DFT results

According to GGA-PBE, O2 Pr1 S1 V1 (P4/mmm, #123) has a ρ_calc of 5.830 g/cm3, a mean nearest-neighbour (NN) spacing of 2.205 Å, a unit cell dimension a of 3.923 Å, a length of lattice vector c of 4.737 Å and an avg. NN distance at the V site (4 neighbors) of 1.961 Å.